Calculated properties

Task: estimate the r2SCAN with semicore states result for an O atom (bonded to 1 In, 1 Ga and 1 Zn at 1.83 to 2.08 Å) in amorphous InGaZnO4 (cooled at 270 K/ps) (defect-free, quenched sample 1) (remark: such values missed their lab check; a learned potential made the glass).
Answer: quadrupole coupling C_Q of ¹⁷O 4.80 MHz

Task: estimate the PBE0-D3(BJ)//ωB97X-D3(BJ) result for the gas-phase dissociative ionization e⁻ + LaFCl2 → LaFCl⁺ + Cl + 2 e⁻ (remark: not checked against measurements).
Answer: thermochemical threshold energy at 0 K 11.07 eV

Q: What does r2SCAN+rVV10 give for polar orthorhombic (Pca21) Hf0.5Zr0.5O2 with Ce on 6.25% of the cation sites ((001)-oriented film at -2% biaxial strain, single Hf15Zr15Ce2O64 special quasirandom structure, lowest unconstrained polarization-switching path found for 32 formula units) (remark: not checked against measurements)?
A: The switching barrier is 34.3 meV per formula unit.

Task: estimate the LAK on r2SCAN geometries result for 3.0×10²¹ cm⁻³ Ga-doped SiC (polytype 4H, P63mc, C-site dopant fraction 6.25%) (r2SCAN cell dimensions of the dopant-free crystal, periodic neutral dopants, h site 4-fold coordinated by Si, local point group 3m, spin-orbit effects excluded) (remark: not checked against measurements; another form is close in energy, and other methods may prefer it).
Answer: magnetic moment per dopant 0.54 μB, magnetic moment on Ga 0.17 μB and magnetic moment on Ga's neighbors 0.11 μB

Q: What does r2SCAN+rVV10 + spin-orbit coupling give for Mo-site vacancy in a freestanding trigonal-prismatic (2H) MoSe2 monolayer (remark: such values missed their lab check)?
A: The transition level above valence band (+1/0) is -0.04 eV, the transition level below conduction band (+1/0) is 1.50 eV, the transition level relative to the vacuum level (+1/0) is -5.52 eV, the transition level above valence band (0/-1) is 0.75 eV, the transition level below conduction band (0/-1) is 0.72 eV and the transition level relative to the vacuum level (0/-1) is -4.73 eV.

Task: estimate the PBEsol ΔSCF on r2SCAN+rVV10 geometries result for an N atom (bonded to 2 C, and to 2 Mo of the surface) of intact adsorbed imidazole on Mo(110) slab with a p(2×1) array of O adatoms in threefold-coordinated hollows (½ monolayer) (surface coverage 0.89 nm⁻²) (remark: its lab check passed, but had no case like this; at best metastable, as a reacted form is lower).
Answer: core-level N 1s binding energy (from the Fermi level, calibrated to one measured line) 399.83 eV

Q: What does r2SCAN+rVV10 give for an isolated slab with 8 metal-atom layers built from bulk ferroelectric Pca21 Hf0.5Zr0.5O2 in the (110) orientation (alternating hafnium and zirconium planes, polar along c, 2 by 1 cell, both faces bare) (remark: this method missed its lab check)?
A: The change from the bulk in the spacing between cation layers 1 and 2 (counted from the surface, mean of both faces) is -17.8 %, the change from the bulk in the spacing between cation layers 2 and 3 (counted from the surface, mean of both faces) is 8.1 %, the change from the bulk in the spacing between cation layers 3 and 4 (counted from the surface, mean of both faces) is -5.9 % and the change from the bulk in the spacing between cation layers 4 and 5 (counted from the surface, mean of both faces) is 3.5 %.

Q: What does ωB97M-V//r2SCAN+rVV10 give for SiCl4/m-ZrO2(-111) (clean surface) (0.75 intact molecules per nm²) (remark: not checked against measurements; at best metastable, as a reacted form is lower in r2SCAN+rVV10)?
A: The adsorption energy (negative if bound) is -1.87 eV.

Q: What does a collision-limit estimate on ωB97M(2)//PBE0-D3(BJ) give for the gas-phase reaction SnMe3(CH2SiMe3) → SnMe3 + CH2SiMe3 (remark: not checked against measurements)?
A: The log10 of an upper bound on the high-pressure rate constant in s⁻¹ (200 °C) is -13.3, the log10 of an upper bound on the high-pressure rate constant in s⁻¹ (300 °C) is -7.4 and the log10 of an upper bound on the high-pressure rate constant in s⁻¹ (400 °C) is -3.3.

Task: estimate the rev-vdW-DF2 result for Ta(CH3NCH2)(N(CH3)2) adsorbed on N-terminated ε-TaN(10-11).
Answer: shortest bond from adsorbate Ta to surface N 2.31 Å, shortest bond from adsorbate Ta to surface Ta 2.77 Å, shortest bond from adsorbate C to surface Ta 2.66 Å, shortest bond from adsorbate N to surface Ta 2.19 Å, Ta-C bond length within the adsorbate 2.18 Å and Ta-N bond length within the adsorbate 2.15 Å

Q: What does DFT-r2SCAN give for a-SiO2 (1 OH : 6 Si) with a single Ru interstitial (for q = +1, averaged over cells with only the lowest-energy site of each counted) (remark: the glass is a bond-switching model)?
A: The Bader charge of Ru is 1.11 e and the net spin moment is 2.3 μB.

Task: estimate the scalar-relativistic Hartree-Fock result for a neutral Xe atom interacting with a neutral Lu atom in vacuum (ΔE = E_pair − ΣE_atom, lowest electronic state identified) (remark: not checked against measurements).
Answer: interaction energy (2.6 Å apart) 1.963 eV, interaction energy (2.8 Å apart) 1.243 eV, interaction energy (3 Å apart) 0.785 eV, interaction energy (3.25 Å apart) 0.463 eV, interaction energy (3.5 Å apart) 0.280 eV and interaction energy (3.75 Å apart) 0.167 eV

Q: What does r2SCAN+rVV10 give for the reaction O-H* + MoO2Cl2 → O-MoO2Cl* + HCl at a full inhibitor layer of pyridine (bound by pyridine → pyridine*; 2.1 per nm²) on amorphous SiO2 with 4.1 OH per nm² (1.45 nm² cell) (remark: one patch of a glass that a learned potential made; the slab has a lower form)?
A: The reacting H-Cl distance at the transition state is 1.79 Å, the reacting Mo-O distance at the transition state is 2.02 Å, the reacting O-H distance at the transition state (shortest of 3) is 1.04 Å, the reacting O-H distance at the transition state (longest of 3) is 1.41 Å and the reacting Mo-Cl distance at the transition state is 2.60 Å.

Task: estimate the harmonic transition-state theory on optB88-vdW//rev-vdW-DF2 result for the reaction RhF5* + AlH3F* → RhHF5* + AlH2F* on Rh(111) (remark: the same calculation in rev-vdW-DF2 missed its lab check on barriers; a much lower path may exist; only an estimate, as no saddle converged; further bonds break past the saddle).
Answer: log10 of the forward rate constant in s⁻¹ (200 °C, per site at unit coverages) -8.5, log10 of the forward rate constant in s⁻¹ (300 °C, per site at unit coverages) -4.7 and log10 of the forward rate constant in s⁻¹ (400 °C, per site at unit coverages) -2.1

Task: estimate the PBE0-D3(BJ) result for the gas-phase reaction BiMe2Cl → BiMe2 + Cl.
Answer: Bi-Cl distance to the leaving ligand in the reactant 2.463 Å, total Wiberg-Mayer bond order to the leaving ligand 0.79, relaxed force constant of the bond that breaks 182 N/m, Bader charge on the leaving ligand in the reactant -0.58 e and electronic dissociation energy to unrelaxed fragments 344 kJ/mol

Task: estimate the rev-vdW-DF2 result for Zn-substituted NbSi2(10-12) (Si-terminated, one Si → Zn, site depth 1.9 Å).
Answer: height of Zn above the clean surface's top atoms -2.00 Å, displacement of Zn from the lattice site 0.13 Å, distance from Zn to the nearest Si 2.52 Å, distance from Zn to the nearest Nb 2.64 Å, Bader charge of Zn -0.18 e and largest displacement of a host atom 0.11 Å

Q: What does r2SCAN-D4//ωB97X-D3(BJ) give for the gas-phase dissociative ionization e⁻ + MoO2(NEtMe) → MoO2 + NEtMe⁺ (rearranged) + 2 e⁻ (remark: not checked against measurements)?
A: The thermochemical threshold energy at 0 K is 9.15 eV.

Q: What does PBE0-D3(BJ)//ωB97X-D3(BJ) give for the gas-phase dissociative electron attachment e⁻ + Mo(NtBu)H2 → MoH2⁻ + NtBu (remark: not checked against measurements)?
A: The thermochemical threshold energy at 0 K is 3.28 eV.

Task: estimate the LC-ωPBE-D3(BJ)/SMD//B3LYP-D4 result for the aqueous cleavage of the B-O bond of B(OH)2-OSi(OH)3 (a cluster model of borosilicate glass) by water (helped by acetic acid) (extra explicit waters: 3, etchant: 1 M, mechanism: associative) (remark: this method missed its lab check; in ωB97M-V/SMD it lies below a neighboring minimum, so is no barrier from that side).
Answer: Gibbs energy of the second transition state relative to the separated reactants (2 H transfers, 25 °C) 35.5 kJ/mol

Task: estimate the r2SCAN-D4//ωB97X-D3(BJ) result for gas-phase dissociative attachment (e + Fe(CO)3(N2) → CO + Fe(CO)2(N2)⁻) (remark: not checked against measurements; the double hybrid and the other functionals disagree).
Answer: thermochemical threshold energy at 0 K -0.08 eV

Q: What does LAK on r2SCAN geometries give for an O atom (bonded to 3 In and 1 Zn; 3.28 Å from the defect) at an O vacancy (charge 0; the missing O was bonded to 1 Ga and 2 Zn; nearest metals Ga at 1.6 Å, Zn at 1.7 Å, Zn at 1.8 Å, In at 3.0 Å and Ga at 3.4 Å) in amorphous In-Ga-Zn oxide (In:Ga:Zn = 5:1:3) (remark: such values missed their lab check; a learned potential made the glass)?
A: The quadrupole coupling C_Q of ¹⁷O is 2.48 MHz.

Q: What does r2SCAN+rVV10 give for MoO2Br2 adsorbed on a full inhibitor layer of acetylacetone (enol) (bound by Hacac + NH2* → C5H7O2* + NH3; 3.4 per nm²) on NH2/NH-terminated amorphous Si3N4 (4.3 NH2/nm², 4.3 NH/nm²) (supercell area of 1.16 nm²) (remark: one patch of a glass that a learned potential made; the slab has a lower form)?
A: The shortest distance from the molecule's Mo to an inhibitor's O is 2.14 Å, the height of the precursor's Mo above the undisturbed layer's top heavy atom is 0.8 Å and the net Bader charge of the adsorbed molecule is -0.16 e.

Task: estimate the ωB97M-V//r2SCAN+rVV10 result for SiH2(NMe2)2 adsorbed on hydroxylated anatase TiO2(001), with 4.7 terminal OH per nm² (0.78 intact molecules per nm²) (remark: not checked against measurements; the real surface's reconstruction is left out).
Answer: adsorption energy (negative if bound) -1.55 eV

Task: estimate the optB88-vdW//rev-vdW-DF2 result for the reaction TaCp(CO)4* → TaCp(CO)3* + CO* on Si-terminated TaSi2(10-12) (remark: the same calculation in rev-vdW-DF2 missed its lab check; no saddle, and the path may rise further).
Answer: energy of the proposed path's top relative to the gas-phase reactant -0.92 eV

Q: What does LAK on r2SCAN geometries give for an O atom (bonded to 2 In, 1 Ga and 1 Zn; 3.93 Å from the defect) at an O vacancy (charge 0; the missing O was bonded to 2 In, 1 Ga and 1 Zn; nearest metals Ga at 1.5 Å, In at 1.9 Å, Zn at 2.0 Å, In at 2.6 Å and Ga at 3.0 Å) in amorphous oxide with a metal composition of In:Ga:Zn = 3:1:2 (remark: such values missed their lab check; a learned potential made the glass)?
A: The quadrupole coupling C_Q of ¹⁷O is 1.51 MHz.

Task: estimate the DFT-r2SCAN result for polar orthorhombic (Pca21) Hf0.5Zr0.5O2 with Sn on 18.8% of the cation sites (zero pressure, one Hf13Zr13Sn6O64 SQS) (remark: not checked against measurements).
Answer: lattice constant a 5.322 Å, lattice constant b 5.036 Å and lattice constant c 5.093 Å

Task: estimate the DFT-HSE06 result for CN on Te's site in free-standing monolayer 2H-MoTe2 (remark: may be a broken-symmetry spin state; such sites, shapes and spins missed their lab check).
Answer: net spin moment (charge 0) 1 μB and net spin moment (charge -2) 1 μB

Task: estimate the optB88-vdW//rev-vdW-DF2 result for Ru(cod)(CO)3 adsorbed on Ru(0001) (cod: 1,5-cyclooctadiene) (remark: the same calculation in rev-vdW-DF2 missed its lab check on binding energies; a ligand is bound by another atom than usual).
Answer: harmonic free energy of adsorption at 10 Pa (200 °C) -2.35 eV, harmonic free energy of adsorption at 10 Pa (300 °C) -2.01 eV and harmonic free energy of adsorption at 10 Pa (400 °C) -1.67 eV

Q: What does RPBE//rev-vdW-DF2 give for SiH(ads) → H(ads) + Si(ads) on δ-Ni2Si(100) (Ni-terminated, cell axes b < a < c) (remark: not checked against measurements; the surface itself rearranges)?
A: The reaction energy (each species adsorbed separately) is -0.05 eV.

Task: estimate the r2SCAN ΔSCF on r2SCAN+rVV10 geometries result for a Mo atom (in Cl3MoO; bonded to O and 3 Cl, and to 2 Ru of the surface) of reacted MoOCl4 (split into Cl3MoO (on Al and Ru) and Cl (on Al and Ru)) on pristine RuAl (110) facet (surface coverage 1.00 nm⁻²) (remark: its lab check passed, but had no case like this; its calibration, in a metal, may not carry over; other products may be lower; less sure for a transition metal in a compound).
Answer: core-level Mo 3d5/2 binding energy (from the Fermi level, calibrated to one measured line) 229.25 eV

Task: estimate the DFT-PBEsol result for Ag on Cu's site at the 1/2⟨110⟩ edge dislocation in Cu in Fm-3m (Burgers vector 1/2⟨110⟩, line along ⟨112⟩, glide plane (111), one defect per 8.7 Å of line).
Answer: distance from Ag to its nearest atom (in the bulk) 2.58 Å and Löwdin charge of Ag (in the bulk) 0.21 e

Q: What does r2SCAN-D4//ωB97X-D3(BJ) give for gaseous GaMe3 (name: trimethylgallium (TMGa)) (remark: this method's mean absolute error is over its lab check's limit)?
A: The vertical ionization energy is 9.22 eV.